Calculated properties

C34H22N2S6 [P-1]
functional: r2SCAN+rVV10
effective hole mass along a direction 11° from the a axis: 1.2 m_e
effective hole mass 18° away from the [1−10] direction: 2.7 m_e

Zr2RhCu [Amm2]
functional: r²SCAN
average volume per atom: 17.9 Å3/atom

ScCoSi3 [Cmmm]
functional: r²SCAN
unscreened Drude plasma energy: 3.83 eV
lowest bare plasma energy over all polarisations: 2.39 eV
lowest plasmon excitation energy: 18.40 eV
absorptance averaged over the solar spectrum in the opaque limit: 51 %
luminous transmittance of a 10 nm thick film: 26 %
spectral width of the indefinite-permittivity range: 0.00 eV

VNi3Pt6 [P21/m]
functional: r²SCAN
Bader volume averaged over V sites: 9.1 Å^3
Bader volume averaged over Ni sites: 10.1 Å^3
Bader volume averaged over Pt sites: 16.5 Å^3

Nb6Mo [C2/m]
functional: r²SCAN
elastic stiffness constant C46: 4.0 GPa

CsKMg2P2 [P4mm]
functional: r2SCAN+rVV10
DOS effective mass md* of the conduction band: 0.31 m_e
Nc at 300 K: 4.4e+18 per cm³
energy offset of the second conduction band from the first: 0.01 eV
hole effective mass mh*: 0.95 m_e
hole DOS mass mdh: 2.4 m_e
valence band effective density of states Nv at 300 K: 9.1e+19 per cm³

Ba2PdGa3Al4 [P-4m2]
functional: r²SCAN
CIELAB lightness: 81
a* value: -1
yellowness (b*): 1
CIELAB chroma C*: 1

La3Mg2Ag3In [Amm2]
functional: r²SCAN
ε1 at 633 nm: -8.6
imaginary part of the dielectric function at 633 nm: 19